Relaxed structures from a DFT study of N on O's site near the interface of SiO2 on Si3N4

They can include metastable forms and reference structures, such as a clean host or a free molecule. Learned potentials proposed many of the starting structures, and made any amorphous part.

A periodic cell (H22N163O149Si194, net moment 1 μB), relaxed in HSE06:
528
Lattice="11.3 11.3 0 -11.3 11.3 0 0.0291 0.0511 25.4063" pbc="T T T"
O -5 10.147 0.14
Si -4.435 8.627 0.243
O 6.308 10.148 0.151
N 1.791 6.474 0.317
Si 6.877 8.63 0.263
Si -8.084 9.732 0.31
Si 3.218 9.735 0.311
O -0.801 10.59 0.328
O 10.507 10.592 0.332
O -2.284 5.895 0.357
N -0.585 7.875 0.43
O -2.291 17.207 0.362
N 1.796 17.774 0.354
N -0.577 19.171 0.443
Si -1.665 2.252 0.697
Si -1.666 13.556 0.7
O 5.002 5.923 0.8
N -7.105 8.371 0.812
N 4.199 8.385 0.835
O 4.999 17.224 0.792
O -0.213 2.946 0.943
N 1.68 9.264 0.876
N 1.68 20.568 0.883
O -0.217 14.253 0.953
Si 1.15 2.012 1.06
N -7.521 11.147 1.091
N 3.779 11.151 1.094
Si 1.154 13.331 1.064
Si -5.167 16.101 1.086
Si 6.13 16.101 1.083
N -2.995 3.099 1.294
Si 3.486 3.832 1.307
Si -5.79 10.912 1.287
Si 5.511 10.917 1.29
N -2.999 14.399 1.299
Si 3.482 15.138 1.332
Si -1.288 6.62 1.404
Si -1.289 17.918 1.414
N -5.029 12.337 1.625
N 6.27 12.345 1.624
O -8.744 13.845 1.652
O 2.557 13.85 1.681
N -6.207 14.814 1.72
N 5.092 14.82 1.728
N -4.673 7.966 1.829
N 6.63 7.973 1.847
N -2.034 12.175 1.832
N 9.266 12.175 1.834
Si -0.676 11.132 1.885
Si 10.623 11.131 1.891
N -0.082 5.521 1.993
Si 1.54 6.145 1.957
N -0.095 16.812 2.009
Si 1.525 17.438 1.975
Si -3.523 12.9 2.081
Si 7.778 12.902 2.08
N 0.679 0.884 2.225
N 0.681 12.187 2.216
N 2.722 4.966 2.319
N 2.717 16.269 2.343
N -4.184 5.287 2.426
Si -6.267 8.419 2.375
Si 5.04 8.433 2.392
N -4.185 16.585 2.434
Si 1.309 9.198 2.571
Si 1.306 20.496 2.579
Si -5.781 13.459 2.722
Si 5.522 13.465 2.726
Si -3.259 3.899 2.802
N -6.095 10.057 2.802
N 5.21 10.072 2.812
Si -3.263 15.196 2.808
N -2.147 7.108 2.893
H -1.023 9.056 2.937
N -0.312 9.774 2.853
Si -7.543 11.022 2.885
Si 3.757 11.03 2.887
N -2.148 18.409 2.902
H -1.026 20.356 2.946
N -0.316 21.074 2.859
Si -3.903 6.926 2.95
Si -3.903 18.224 2.961
N 1.487 7.547 3.07
N 1.475 18.847 3.083
Si -0.311 4.624 3.447
N -4.225 13.849 3.415
N 7.08 13.854 3.414
H 3.617 6.913 3.479
N -8.916 10.187 3.514
N 2.385 10.188 3.511
Si -0.319 15.92 3.461
H 3.622 18.191 3.47
N -6.994 12.569 3.63
N 4.308 12.576 3.634
N 0.884 3.428 3.73
N -1.801 3.855 3.733
N -6.895 7.487 3.687
N 4.406 7.5 3.699
N 0.877 14.725 3.743
N -1.808 15.148 3.743
Si 0.71 1.697 3.831
Si 2.389 4.24 3.833
Si 0.71 12.994 3.829
Si 2.38 15.54 3.851
H -1.571 1.874 4.1
H -1.566 13.18 4.102
N -0.834 12.58 4.446
N -0.833 1.288 4.453
Si -1.642 6.717 4.528
Si -1.645 18.016 4.536
N -0.134 6 4.634
N -4.475 7.378 4.576
N 6.825 7.378 4.585
N -0.139 17.296 4.647
N 2.421 5.666 4.718
Si 1.35 6.917 4.716
N 2.414 16.966 4.734
Si 1.343 18.218 4.727
N -9.34 12.443 4.904
N 1.962 12.44 4.902
N 3.434 3.524 4.984
N 3.429 14.825 4.997
N -2.86 5.555 5.107
Si -9.408 10.718 5.1
Si 1.893 10.716 5.098
Si -7.775 13.161 5.102
Si 3.524 13.162 5.106
N -2.863 16.854 5.114
Si -6.057 7.203 5.156
Si 5.244 7.205 5.164
H -3.882 13.76 5.202
H 7.42 13.766 5.199
Si -2.264 4.022 5.452
Si -2.27 15.321 5.46
N 0.326 10.411 5.671
N 0.326 21.712 5.673
N -2.035 7.778 5.839
Si -1.017 11.607 5.777
Si 10.283 11.607 5.78
N -2.036 19.076 5.848
Si -3.514 6.848 5.916
Si -3.515 18.147 5.925
Si 3.309 4.986 5.951
N 4.868 5.662 6.018
N -3.237 14.009 5.96
N 8.066 14.014 5.957
Si 3.309 16.288 5.961
N 4.869 16.962 6.016
N 1.863 7.691 6.206
N -8.23 10.14 6.239
N 3.07 10.138 6.238
N 1.859 18.995 6.214
N -2.38 10.68 6.27
N 8.92 10.679 6.272
H -0.446 5 6.365
H -5.749 10.667 6.423
H 5.55 10.665 6.423
H -0.455 16.304 6.37
N -6.237 8.271 6.55
N 5.064 8.272 6.556
N -1.123 4.303 6.651
N -7.123 12.832 6.68
N 4.177 12.83 6.683
N -1.128 15.604 6.657
Si -7.945 8.52 6.796
Si 3.355 8.519 6.795
Si -2.007 9.082 6.888
Si -2.007 20.382 6.893
Si -7.022 11.129 6.969
Si 4.278 11.127 6.969
N -0.571 0.847 7.318
N -0.57 12.148 7.315
N 2.282 5.163 7.362
N -4.297 6.552 7.39
Si 0.353 10.636 7.377
N 2.285 16.467 7.373
Si -5.509 16.568 7.43
Si 5.795 16.569 7.427
N -4.299 17.851 7.397
Si 0.353 21.935 7.379
Si -3.831 13.787 7.55
Si 7.471 13.787 7.547
N -5.236 14.841 7.649
N 6.065 14.84 7.647
Si 1.833 6.787 7.735
N -3.607 9.158 7.73
N 7.692 9.159 7.734
Si -3.321 10.892 7.743
Si 7.978 10.893 7.743
Si 1.834 18.09 7.742
Si -4.973 8.132 7.844
Si 6.326 8.132 7.849
N -0.542 9.281 7.945
N -4.505 12.167 7.913
N 6.795 12.168 7.912
N -0.543 20.58 7.949
N -9.669 11.505 8.138
N 1.63 11.506 8.137
Si -6.622 13.844 8.084
Si 4.679 13.844 8.084
Si -1.044 3.791 8.241
Si -1.045 15.092 8.246
N 0.589 3.153 8.269
N 3.167 7.686 8.322
N 0.589 14.455 8.271
N 3.17 18.989 8.325
Si 0.533 1.491 8.409
Si 0.532 12.792 8.408
N -2.37 2.712 8.502
N -2.371 14.012 8.504
Si 1.96 4.061 8.624
Si 1.96 15.362 8.629
N -7.087 10.843 8.696
N 4.213 10.842 8.696
N 4.904 5.539 8.847
N 4.909 16.84 8.846
N 0.586 6.947 8.932
N -8.032 14.385 8.877
N 3.269 14.386 8.878
N 0.588 18.248 8.94
N -2.424 11.159 9.181
N 8.876 11.159 9.181
Si -5.638 11.668 9.231
Si 5.662 11.668 9.23
Si 0.241 8.601 9.293
Si 0.241 19.901 9.297
Si 4.3 7.013 9.437
Si -8.708 10.967 9.429
Si 2.591 10.968 9.428
Si 4.304 18.313 9.436
N -5.677 8.144 9.458
N 5.619 8.144 9.46
N -1.076 4.857 9.583
Si -1.891 12.754 9.576
Si 9.41 12.754 9.575
N -1.075 16.157 9.589
H -6.023 16.282 9.606
H 5.281 16.282 9.604
N -6.206 13.155 9.704
N 5.094 13.155 9.704
N 1.691 9.546 9.858
N 1.691 20.846 9.86
N -0.211 1.262 9.966
N -0.212 12.562 9.965
H -1.921 4.826 10.133
H -1.922 16.13 10.136
N 1.713 4.832 10.155
Si 0.25 5.739 10.195
N 1.712 16.13 10.161
Si 0.251 17.039 10.201
N -4.832 10.647 10.291
N 6.467 10.646 10.29
Si -7.736 13.594 10.41
Si 3.564 13.594 10.411
Si -3.248 11.177 10.671
Si 8.052 11.178 10.671
N -8.893 12.292 10.662
N 2.407 12.293 10.661
Si -5.426 9.136 10.836
Si 5.872 9.136 10.837
N -0.394 8.678 10.884
N -0.393 19.978 10.889
N 3.867 6.49 11.029
H -2.499 7.037 11.036
N -2.858 12.874 10.972
N 8.443 12.873 10.971
N 3.869 17.79 11.028
H -2.496 18.335 11.035
Si 2.93 5.02 11.343
Si 2.931 16.32 11.345
Si 0.652 0.855 11.366
Si 0.651 12.156 11.365
Si 1.175 9.209 11.456
Si 1.176 20.508 11.459
N -7.633 14.773 11.706
N 3.669 14.773 11.706
N -0.129 6.251 11.832
Si -1.325 7.535 11.763
N -0.126 17.551 11.837
Si -1.324 18.834 11.765
O -4.243 8.744 11.914
O 7.054 8.742 11.914
N -6.82 9.166 11.906
N 4.477 9.167 11.906
N -2.59 10.757 12.225
N 8.708 10.756 12.225
Si -7.53 7.634 12.311
Si 3.767 7.634 12.311
N -10.347 10.673 12.268
N 0.95 10.674 12.265
N 2.041 8.013 12.389
N 2.044 19.314 12.393
Si -2.216 12.47 12.483
Si 9.085 12.468 12.482
N -0.51 1.588 12.589
N -0.511 12.891 12.589
O 2.235 5.416 12.771
O 2.239 16.718 12.774
Si 1.156 6.615 12.924
O -5.703 16.035 12.942
O 5.602 16.036 12.936
Si 1.159 17.916 12.929
Si -3.855 9.936 12.994
Si 7.443 9.935 12.993
N -5.205 11.059 13.023
N 6.094 11.058 13.023
N -1.687 8.162 13.315
Si -6.678 10.236 13.305
Si 4.619 10.238 13.304
Si -6.779 14.829 13.253
Si 4.525 14.831 13.251
N -1.693 19.459 13.316
H -1.117 8.977 13.516
O -8.026 11.116 13.505
O 3.271 11.12 13.502
H -1.122 20.272 13.52
O -5.895 13.536 13.586
O 5.408 13.537 13.583
N -6.64 7.052 13.748
O -3.26 12.942 13.658
O 8.04 12.94 13.657
N 4.654 7.053 13.751
Si -9.586 10.745 13.786
Si 1.711 10.747 13.783
Si -5.288 5.962 13.911
O -3.842 6.753 13.886
Si -4.789 12.444 13.944
Si 6.512 12.443 13.943
Si -5.297 17.259 13.92
O -3.849 18.046 13.898
Si 0.114 1.876 14.13
Si 0.116 13.181 14.13
O 1.163 3.092 14.212
O 1.17 14.393 14.205
O 0.842 6.886 14.503
Si -2.886 7.941 14.515
O 0.844 18.189 14.508
Si -2.891 19.238 14.517
O 3.587 3.724 14.609
N -3.726 9.442 14.643
N 7.571 9.44 14.642
O -10.354 11.873 14.61
O 0.942 11.873 14.608
O 3.593 15.026 14.608
O 1.522 9.428 14.664
O 1.523 20.729 14.672
N -6.443 9.546 14.889
N 4.852 9.547 14.888
O -1.059 2.122 15.19
Si -6.775 7.919 15.237
Si 4.518 7.922 15.239
O -1.053 13.438 15.193
O -5.095 5.164 15.319
O -5.117 16.463 15.331
Si 2.234 3.293 15.425
Si 1.533 8.026 15.446
Si 2.239 14.595 15.42
O -4.9 11.831 15.457
O 6.399 11.831 15.456
Si 1.538 19.326 15.453
Si -5.01 10.194 15.622
Si 6.288 10.193 15.619
O 3.05 7.636 15.826
O 3.057 18.933 15.824
O -2.189 7.761 15.958
O -2.186 19.063 15.958
O -5.662 7.4 16.324
O 5.632 7.405 16.326
O -8.886 13.182 16.257
O 2.409 13.183 16.252
O 1.531 4.374 16.461
O 1.539 15.681 16.454
Si -4.964 5.971 16.709
Si -4.971 17.276 16.716
Si -1.065 1.979 16.791
O -0.793 5.807 16.839
Si -1.06 13.29 16.793
O -0.793 17.101 16.831
O 0.815 8.25 16.865
O 0.83 19.547 16.878
Si -2 6.798 17.239
O -5.146 9.975 17.235
O 6.154 9.968 17.23
O 8.749 12.839 17.168
O -2.554 12.876 17.169
Si -2 18.093 17.233
O 0.086 0.968 17.279
O -3.475 6.105 17.336
O 0.08 12.262 17.273
O -3.475 17.402 17.327
Si 0.206 4.666 17.396
Si -9.61 12.202 17.383
Si 1.686 12.198 17.376
Si 0.218 15.973 17.393
O -0.733 3.37 17.496
O -9.335 10.581 17.496
O 1.964 10.577 17.484
O -0.706 14.67 17.51
O 5.478 16.424 17.74
O -5.824 16.448 17.769
Si 1.213 9.252 18.09
Si 1.218 20.554 18.101
O -6.621 14.109 18.392
O 4.685 14.094 18.384
Si -5.461 10.779 18.613
Si 5.833 10.767 18.61
Si -3.33 13.105 18.556
Si 7.972 13.08 18.551
O 7.278 14.543 18.595
O -4.032 14.564 18.618
O -1.643 7.52 18.66
O -0.209 9.699 18.729
O -4.46 12.009 18.702
O 6.835 11.994 18.709
O -9.034 12.875 18.742
O 2.265 12.869 18.734
Si 5.806 15.209 18.736
O -1.642 18.809 18.656
O -0.209 20.991 18.737
O -6.913 11.476 18.764
O 4.381 11.463 18.756
Si -5.506 15.226 18.759
O 0.577 5.066 18.901
O 0.592 16.389 18.894
Si 3.829 12.941 19.134
Si -7.47 12.951 19.143
O 2.083 8.382 19.174
O 2.095 19.702 19.193
Si -1.32 8.852 19.549
Si -1.326 20.139 19.548
O -2.256 12.81 19.715
O 9.045 12.783 19.712
O -2.738 9.58 19.781
O 8.554 9.563 19.779
O -5.261 9.845 19.927
O 6.028 9.825 19.919
O 3.813 6.564 20.244
O -5.589 15.929 20.204
O 5.743 15.93 20.172
O 3.837 17.87 20.216
Si 0.723 4.961 20.501
Si 2.477 7.475 20.479
Si 0.739 16.268 20.494
Si 2.503 18.773 20.478
O 1.834 3.812 20.739
O -7.38 13.416 20.687
O 3.92 13.404 20.677
O 1.842 15.111 20.724
O 1.287 6.437 20.916
Si -3.931 9.845 20.858
Si 7.356 9.826 20.852
O 1.313 17.739 20.916
Si 4.809 5.611 21.114
O -0.689 8.762 21.053
Si 4.84 16.914 21.081
O -0.704 20.042 21.056
Si -2.338 12.297 21.245
Si 8.948 12.275 21.245
O -0.656 4.524 21.291
O -0.645 15.845 21.283
Si 3.116 3.233 21.529
O -3.639 11.329 21.496
O 7.647 11.308 21.492
Si 3.133 14.541 21.509
O -1.068 11.373 21.605
O 10.217 11.351 21.619
O 2.829 8.494 21.693
O 2.865 19.758 21.723
O 3.968 4.535 22.002
O -5.506 6.531 21.981
O 5.753 6.519 22.037
O -4.038 8.709 22.008
O 7.242 8.692 22.003
O -2.342 13.712 22.037
O 8.925 13.696 22.028
O 3.996 15.839 21.957
Si -0.466 9.974 22.142
Si -0.475 21.25 22.144
O 1.105 10.295 22.384
O 1.102 21.559 22.373
Si -1.28 3.526 22.451
Si -1.259 14.855 22.456
O -8.671 13.731 22.818
O 2.659 13.764 22.818
Si -4.49 7.401 22.875
Si 6.798 7.398 22.895
O -0.054 2.623 22.974
Si -9.124 9.207 22.968
Si 2.171 9.221 22.965
O -0.017 13.989 22.996
O -3.211 6.481 23.279
O -3.217 17.78 23.274
O -1.197 9.483 23.495
O -1.178 20.754 23.508
Si 1.357 2.872 23.679
O -1.981 4.314 23.684
Si 1.404 14.244 23.681
O -1.97 15.634 23.689
O 1.376 4.54 23.795
O 1.219 8.19 23.785
O 1.451 15.922 23.754
O 1.27 19.447 23.801
N 3.553 6.662 23.967
O 3.673 17.846 24.014
O -8.091 9.83 24.064
O 3.206 9.834 24.067
Si -2.968 5.357 24.433
N -5.189 7.786 24.393
N 6.129 7.782 24.421
Si -2.968 16.664 24.437
Si 2.493 5.449 24.555
Si 2.538 16.806 24.588
H -1.757 13.128 24.733
H 9.538 13.117 24.733
O 1.462 1.821 24.907
O 1.496 13.194 24.911
O -4.377 4.764 25.021
O -4.374 16.063 25.024
Si -6.595 7.167 25.136
Si -1.348 9.276 25.085
Si -1.336 20.572 25.1
O 3.358 4.219 25.161
Si 4.702 7.181 25.158
O 3.352 15.54 25.191
Si 1.065 8.003 25.371
O -2.862 8.887 25.362
O 8.449 8.897 25.386
Si 1.076 19.292 25.392
